{"compound": "isolated slab with 6 metal-atom layers built from bulk ferroelectric Pca21 HfO2 in the (010) orientation", "system": "polar axis c, 2×1 cell, bare, doped with 2 Y for Hf and 1 O vacancy per 53 Å² cell, dopants in the middle layers", "method": "PBEsol on r2SCAN+rVV10 geometries", "remark": "not checked against measurements; includes the doped film's leaving its phase", "solution energy (taking up bixbyite Y2O3 and giving off monoclinic HfO2) [eV per Y]": -0.470}